compound & space group & system & functional & remark & result \\
\hline
WC & P-6m2 & (01-12) surface, WC-type structure, 16.1 Å slab, with a stepped cut in a cell of 5.79 × 5.82 Å, on one of the slab's two faces, for the C atom 1.44 Å below the outermost atom & DFT (r2SCAN) & r2SCAN probably overstates the clean faces' magnetism & QTAIM atomic charge -1.37 e; closest C-W contact 2.103 Å \\
tantalum nitride & P6̄2m, #189 & (101̄0) surface plane, ε-phase structure, 18.0 Å slab, with a stepped cut in a cell of 2.91 × 10.40 Å, on one of the slab's two faces, for the outermost N atom & DFT (r2SCAN) & r2SCAN probably overstates the clean faces' magnetism; may depend on the slab's thickness & QTAIM atomic charge -1.46 e; closest N-Ta contact 1.968 Å \\
niobium & Im3̄m, #229 & (211) surface plane, slab thickness 16.2 Å, stepped cleavage surface, lateral cell dimensions 2.86 × 9.34 Å, Nb at depth 2.35 Å from the uppermost atom & DFT (r2SCAN) & r2SCAN probably overstates the clean faces' magnetism & QTAIM atomic charge -0.06 e; nearest-neighbor Nb-Nb distance 2.844 Å \\